Calculated properties

Compound & System & Method & Shortest W-Cl distance (center to ligand) [Å] & Longest W-Cl distance (center to ligand) [Å] & W-O distance (center to ligand) [Å] & Smallest Cl-W-Cl angle [degrees] & Largest Cl-W-Cl angle [degrees] & Smallest Cl-W-O angle [degrees] \\
\hline
gaseous WCl4(OiPr)2⁻ & doublet, anion of: tetrachlorodiisopropoxotungsten & ωB97X-D3(BJ) & 2.359 & 2.435 & 1.840 & 89 & 179 & 85 \\